compound & system & method & net atomic charge of Au from Bader analysis, defect charge state +3 [e] & net atomic charge of Au from Bader analysis, defect charge state +1 [e] \\
\hline
rhombohedral BTO & interstitial Au & r2SCAN & 1.05 & 0.39 \\